| Compound | Case | Method | Remark | Absolute IR intensity A per cell (E-field perpendicular to the surface) [km/mol] |
|---|---|---|---|---|
| α-cristobalite SiO2(101) with 4.9 single silanols per nm² | band of the bend of OH bonded to Si (mixed with the Si-O stretch of OH bonded to Si; motion of the slab's own bonds; 4 modes per cell) at the reacting site before the step La-O-H* + HfCl4 → La-O-HfCl3* + HCl (earlier: LaCp3 binds at O-H and loses Cp as CpH, then H2O replaces the grafted group's Cp with OH, releasing CpH (twice)), 1.6 nm² cell | PBEsol | not checked against measurements; other bonds also changed, which the equation doesn't show | 58 |